We ran PBEsol on TiMo intermetallic (space group P4/mmm) (on the lattice of TiAl) and found that its density of states within about 0.2 eV of the Fermi energy is 1.529 states/eV per atom and its average band velocity magnitude at EF is 3.819 10⁵ m/s.
We ran r²SCAN on the rubidium iron vanadium oxide Rb2FeV2O7 (space group P-421m) and found that its magnetic moment is 0.3 μB per atom.
We ran LAK on NiAg9 (space group P-6m2) and found that its magnetic moment is 0.1 μB per atom.
When CuVO2S (space group P4/mmm) (on the lattice of CdVO2S) is calculated with PBE, the density of states within about 0.2 eV of the Fermi energy is 0.309 states/eV per atom.
We ran optB88-vdW on Li3PS4 (space group I-42m) and found that its computed energy gap is 2.6 eV.
When Sn5C3 (space group P-43m) is calculated with PBEsol, the V/N is 20 Å³/atom.
We ran PBEsol on Cu2InGaO4 (space group P-6m2) (remark: doubtful: the gap is so narrow that the bands may be inverted) and found that its harmonic average of the effective mass of holes over crystal directions is 3.000 m₀.
We ran PBE on LaCa intermetallic (space group P4/mmm) and found that its lowest optical phonon frequency at Γ (imaginary shown as negative) is 104.3 cm-1.
When SnSi4C5 (space group P3m1) (+1.6% biaxial strain in the (0001) plane, other dimensions held) is calculated with GFN1-xTB (tight binding), the computed smallest direct gap is 2.741 eV.
When NbTiAl10 intermetallic (space group P312) is calculated with PET-OMat-S (machine-learned potential), the V/N is 16 Å³/atom.
When B2NSb (space group Cm) is calculated with LDA, the V/N is 12 Å³/atom.
We ran PBEsol on TiAuLi2 (space group P4/mmm) (on the lattice of TiAuCu2) and found that its density of states within about 0.2 eV of the Fermi energy is 0.733 states/eV per atom, its average band velocity magnitude at EF is 2.689 10⁵ m/s, its spin polarization around the Fermi energy is -1.82 % and its maximum spin magnetic moment on a single atom is 0.725 μB.